Simulation summary

Crystal & System & Functional & Remark & ΔH(298 K) relative to separated reactants [kJ mol⁻¹] \\
\hline
intermediate of the gas-phase oxidative addition Rh(EtCp) + SiH4 → RhH(EtCp)(SiH3) & triplet electronic state, with both the bonds the reaction breaks and those it forms & PBE0-D3(BJ)//ωB97X-D3(BJ) & not checked against measurements & -125.3 \\
product complex for the gas-phase ligand-exchange reaction InCl₃ + AlH₃ → InHCl₂ + AlH₂Cl & S = 0 & PBE0-D3(BJ)//ωB97X-D3(BJ) & not checked against measurements & -209.3 \\
reactant complex (Mo(CO)₅ + SiF(OH)(OSiH₃)₂ → MoH(OSiF(OSiH₃)₂)(CO)₅, gas phase) & singlet; second reactant: a molecular model of a silanol beside a fluoride; surface modeled: silica & r2SCAN-D4//ωB97X-D3(BJ) & not checked against measurements & -86.2 \\
intermediate complex in the ligand exchange ZrF₄ + AlCl₃ → ZrClF₃ + AlCl₂F in the gas phase & singlet spin state, old bonds retained alongside the new & PBE0-D3(BJ)//ωB97X-D3(BJ) & not checked against measurements & -123.6 \\
product complex for the gas-phase ligand-exchange reaction TaF₅ + Al(CH₃)₂Cl → TaClF₄ + Al(CH₃)₂F & S = 0 & r2SCAN-D4//ωB97X-D3(BJ) & not checked against measurements & -141.9 \\
reactant-side complex (gas-phase addition, WOF₄ + NH₃ → W(NH₂)(OH)F₄) & S = 0 & ωB97M-V//ωB97X-D3(BJ) & not checked against measurements & -69.1 \\
product complex of the gas-phase reaction Hf(CH3O)(MeCp)2(CH3) + B(OH)(OSiH3)2 → Hf(OB(OSiH3)2)(MeCp)2(CH3) + CH3OH & singlet; second reactant: a molecular model of boron's hydroxyl; surface modeled: silica & PBE0-D3(BJ)//ωB97X-D3(BJ) & not checked against measurements & -57.0 \\
reactant complex of the gas-phase abstraction Ir(MeCp)(chd) + H → Ir(cyclo[CH2CHCHCHCHCH])(MeCp) + H2 & doublet; chd: 1,3-cyclohexadiene & r2SCAN-D4//ωB97X-D3(BJ) & not checked against measurements & -124.4 \\